{"compound": "Cd5S2Se2Te", "space_group": "R3m", "method": "PBEsol", "ΔHf [eV/atom]": -0.5}
{"compound": "FeCoMn2Ge2", "space_group": "P-6m2, hexagonal", "method": "MACE-MPA-0 (machine-learned potential)", "ΔHf [eV/atom]": -0.2}
{"compound": "ZrMoRu2N2", "space_group": "P4mm", "method": "PBE", "ΔHf [eV/atom]": 0.2}
{"compound": "MnNi2SnS6", "space_group": "Cm", "method": "LDA", "remark": "doubtful: it includes the strain energy of another functional's geometry", "ΔHf [eV/atom]": -0.5}
{"compound": "SnHfCl8", "space_group": "P2, monoclinic", "method": "LDA", "ΔHf [eV/atom]": -1.6}
{"compound": "ilmenite CdSnO3", "space_group": "R-3", "method": "SevenNet-0 (machine-learned potential)", "ΔHf [eV/atom]": -1.5}
{"compound": "CoNi4Si10", "space_group": "R-3m", "method": "LAK", "remark": "doubtful: it includes the strain energy of another functional's geometry", "ΔHf [eV/atom]": -0.2}
{"compound": "NaScTi2O6", "space_group": "P4/mmm", "method": "PBEsol", "ΔHf [eV/atom]": -2.9}
{"compound": "NiSi (nickel monosilicide)", "space_group": "P63/mmc, hexagonal", "method": "PBE", "remark": "doubtful: it includes the strain energy of another functional's geometry", "ΔHf [eV/atom]": 0.0, "experimental value": "NiSi (Pnma): formation enthalpy = -86.1 kJ/mol (298 K)"}
{"compound": "ordered PdNiGe0.75Si1.25", "space_group": "Pm, monoclinic", "method": "PBE", "remark": "doubtful: it includes the strain energy of another functional's geometry", "ΔHf [eV/atom]": -0.4}
{"compound": "Zn4SeTe3", "space_group": "P-4m2", "method": "r²SCAN", "ΔHf [eV/atom]": -0.6}
{"compound": "AsGa2AlN4", "space_group": "P-42m, tetragonal", "method": "PET-OMat-S (machine-learned potential)", "ΔHf [eV/atom]": -0.2}
{"compound": "GaRhNb2", "space_group": "Pmmm, orthorhombic", "method": "PBE", "remark": "doubtful: it includes the strain energy of another functional's geometry", "ΔHf [eV/atom]": -0.4}
{"compound": "Si2CSn", "space_group": "Pmm2", "method": "optB88-vdW", "ΔHf [eV/atom]": 0.5}
{"compound": "Ca3GeSe4", "space_group": "Pmmm, orthorhombic", "method": "MACE-MPA-0 (machine-learned potential)", "ΔHf [eV/atom]": -1.6}
{"compound": "AlCuTi2", "space_group": "Pmmm, orthorhombic", "method": "PBEsol", "ΔHf [eV/atom]": -0.2}
{"compound": "Hf2PbSrO6", "space_group": "P4/mmm, tetragonal", "method": "SCAN", "ΔHf [eV/atom]": -3.3}
{"compound": "GaInSe3", "space_group": "P63/mmc, hexagonal", "method": "PBE", "ΔHf [eV/atom]": -0.4}
{"compound": "Ga3Sc3YN7", "space_group": "R3m, rhombohedral", "method": "BLYP", "remark": "doubtful: it includes the strain energy of another functional's geometry", "ΔHf [eV/atom]": -1.1}
{"compound": "Al7CuCo4Rh2", "space_group": "Amm2, orthorhombic", "method": "MACE-MPA-0 (machine-learned potential)", "ΔHf [eV/atom]": -0.7}
{"compound": "SnSiO4", "space_group": "Pnc2", "method": "MACE-MPA-0 (machine-learned potential)", "ΔHf [eV/atom]": -2.2}
{"compound": "Co2CSe", "space_group": "Pmn21", "method": "PBE", "ΔHf [eV/atom]": 0.2}
{"compound": "FeSc5Sb3", "space_group": "P63/mcm, hexagonal", "method": "MACE-MPA-0 (machine-learned potential)", "ΔHf [eV/atom]": -0.7}
{"compound": "B4P3N", "space_group": "P-43m, cubic", "method": "PBEsol", "ΔHf [eV/atom]": -0.3}